Simulation summary

We ran PBE0-D3(BJ) on the gas-phase reaction Pd(dmamp)2 → Pd(dmamp) + dmamp (dmamp: 1-dimethylamino-2-methyl-2-propoxo) and found that its Pd-O internuclear distance to the outgoing ligand in the undissociated reactant is 1.983 angstrom, its Pd-N internuclear distance to the outgoing ligand in the undissociated reactant is 2.053 angstrom, its Σ(Wiberg-Mayer bond orders) to the leaving ligand is 0.84, its sum of Bader atomic charges over the leaving ligand in the reactant is -0.40 e and its electronic dissociation energy to unrelaxed fragments is 450 kJ mol⁻¹.